DFT results

[PBEsol+DMFT] CoFe2Ni9 (space group #123): largest lasting magnetic moment of any d shell in the paramagnetic regime = 2.501 μB, instantaneous d-shell moment (maximum over sites) = 2.730 μB
[r2SCAN] Mg2MoO5 (space group #5) (remark: doubtful): electron effective mass = 3.12 m₀
[HSE06] ordered Sr0.5Ca0.5Ti2O5 (space group #1), -2% (100) biaxial strain: atomic volume = 12.7 Å3/atom
[PBEsol] Cd2Zn3Ga3 (space group #155), +1% (0001) biaxial strain: average of the two in-plane principal stresses (tension taken as positive) = 0.278 GPa
[r²SCAN+rVV10] Nb5Ru (space group #123), +2% (001) biaxial strain: density of states N(E) averaged over approximately E_F ± 0.2 eV = 0.750 states/eV per atom
[BLYP] Sc2NiC4 (space group Ibam): density of states N(E) averaged over approximately E_F ± 0.4 eV = 0.274 states/eV per atom
[HSE06+D3] oxygen (space group #63): cell parameter a = 7.701 Å, length of lattice vector b = 4.277 Å, lattice parameter c = 2.998 Å, ρ = 2.152 g/cm^3; vs observed: O2 (solid): density = 1.512 g/cm³ (30 K)
[HSE06+BSE] monoclinic benzene (C6H6) (space group P21/c), at 4 GPa: E_b^exc of the direct-exciton ground state = 1.441 eV, n(589 nm) with excitonic effects = 2.010
[PBEsol] ordered GaTe0.25Se0.25S0.5, 2D sheet, +1.5% uniaxial strain along the shortest lattice vector (remark: doubtful): EA = 4.20 eV
[HSE06] fluorite-type silicon(IV) oxide (space group #225): heat of formation = -1.55 eV atom⁻¹; vs observed: SiO2 (α-quartz, P3121): formation enthalpy = -217.5 kcal/mol (rotating-bomb calorimetry)
[AM05] CrGe2 (space group #180), constrained to the CrSi2 lattice: calculated band gap E_g = 0.24 eV
[PET-MAD-S 1.6 (machine-learned potential)] Mo16AgAu (space group #12), -1.6% uniaxial deformation along [100]: E_strained − E_unstrained = 2.722 meV/atom, applied uniaxial stress (σ > 0 for tension) = -3.340 GPa
[PBEsol] Hg3AsI3 (space group #6) (remark: doubtful: the gap is so narrow that the bands may be inverted): electron effective mass = 0.05 m₀
[HSE06] Pb3In4O9 (space group #155), constrained to the Ba3In4O9 lattice: calculated band gap E_g = 2.95 eV
[r2SCAN] Ti5Co2 (space group #15), P = 5 GPa (remark: doubtful: the cell's symmetry or starting geometry may have kept it from a lower structure): cell parameter a = 13.37 Å, length of lattice vector b = 5.596 Å, lattice parameter c = 5.460 Å, ρ = 5.808 g/cm^3, average nearest-neighbor distance = 2.301 Å, smallest first-neighbour distance of titanium = 2.187 Å
[r2SCAN] Na4BaAs2 (space group R-3m), +2% biaxial strain in the (10-10) plane: atomic volume = 27.7 Å3/atom
[SOGGA11] Co3Pd2 (space group #166), opposite spins on successive (11-20) layers: density of states N(E) averaged over approximately E_F ± 0.4 eV = 2.036 states/eV per atom, maximum local spin moment = 1.538 μB
[rVV10] Sc2CF2 (space group P-3m1): atomic volume = 12.6 Å3/atom
[PET-OMAD-S (machine-learned potential)] MoSi2-type Ti2Pd (space group I4/mmm), +1.5% shear strain between [100] and [001]: E_strained − E_unstrained = 0.964 meV/atom, shear component of the stress tensor = 1.306 GPa
[PBEsol] Pb4P5N3 (space group R3): heat of formation = 0.22 eV atom⁻¹
[G0W0+BSE] potassium hexafluorophosphate (space group #148), +3.6% shear, axes [0001] and [11-20]: E_b^exc of the direct-exciton ground state = 3.043 eV, photon energy of the first optically allowed exciton resonance = 10.76 eV, n(589 nm) with excitonic effects = 1.379
[PET-OMat-S (machine-learned potential)] V2CrGaO6 (space group #146): lowest q = 0 optical phonon frequency ν_opt (minus sign if imaginary) = 173.3 cm⁻¹
[PBEsol] K2Hg2STeSe (space group #8): electron effective mass = 0.12 m₀
[r2SCAN] K6Fe2O5 (space group #8): atomic volume = 19.8 Å3/atom